Ge1 Pd1 Y2 [P2₁/m], (110) surface, 10.0-Å-thick slab | BLYP (remark: doubtful: it includes the strain energy of another functional's geometry) | surface energy: 1.2 J/m2
Pd1 Pt1 Sc2 [Fm3̄m], (110) surface, 13.8-Å-thick slab | vdW-DF-cx (remark: doubtful: it includes the strain energy of another functional's geometry) | surface energy: 1.5 J/m2
Co4InS8 [F-43m], (001) surface, 4.8 Å film | PBEsol | surface energy: 0.4 J/m2
Ga1 Pd2 Sc1 [P6₃/mmc], (101̄0) surface, 3.7-Å-thick slab | r2SCAN | surface energy: 1.8 J/m2
C1 V3 [Pnma], (010) surface, 9.8-Å-thick slab | r2SCAN | surface energy: 3.2 J/m2
Ge1 Te4 Zn2 [I4̄2m], (101) surface, 5.3-Å-thick slab | PBEsol | surface energy: 0.3 J/m2
Mn5 Nb1 V4 [P4/mmm], (101) surface, 5.6-Å-thick slab | HSEsol (remark: doubtful: it includes the strain energy of another functional's geometry) | surface energy: 4.0 J/m2
Ga3 La1 Rh1 [I4mm], (100) surface, 8.6-Å-thick slab | PBEsol | surface energy: 1.2 J/m2